Computed values

| Compound | Symmetry | Theory | Result |
|---|---|---|---|
| Rb6PdGe4Cl24 | C2/m | HSE06 | calculated least direct gap 3.00 eV; calculated band gap with spin-orbit coupling 2.87 eV |
| CsGa3S5 | P21/c | HSE06 | calculated least direct gap 4.01 eV |
| orthorhombic MgAl3SiP5 | C222_1 | HSE06 | calculated least direct gap 2.40 eV |
| triclinic KBaPb2Hf2TiTaS12 | P-1 | HSE06 | calculated least direct gap 1.44 eV |